{"compound": "Cs3HoS3", "space_group": "C2/m, monoclinic", "method": "r2SCAN+rVV10", "remark": "4f moments left out", "net magnetic moment μ [μB/atom]": 0.0}
{"compound": "HfMoTc2", "space_group": "Fm-3m, cubic", "method": "PBEsol", "net magnetic moment μ [μB/atom]": 0.0}
{"compound": "IO3Rb", "space_group": "R3m, rhombohedral", "method": "HSE06", "net magnetic moment μ [μB/atom]": 0.0}
{"compound": "Cu2Li4NiO5", "space_group": "C2/m, monoclinic", "method": "r²SCAN", "net magnetic moment μ [μB/atom]": 0.0}
{"compound": "Bi2Li3PdY", "space_group": "R3m, rhombohedral", "method": "r2SCAN+rVV10", "net magnetic moment μ [μB/atom]": 0.0}
{"compound": "Na3Ir4Sb4", "space_group": "I-43m", "method": "PBE", "net magnetic moment μ [μB/atom]": 0.0}
{"compound": "Be3Ir", "space_group": "Immm, orthorhombic", "method": "r²SCAN", "net magnetic moment μ [μB/atom]": 0.0}
{"compound": "CuTe4Zr2", "space_group": "Fd-3m, cubic", "method": "r²SCAN", "net magnetic moment μ [μB/atom]": 0.0}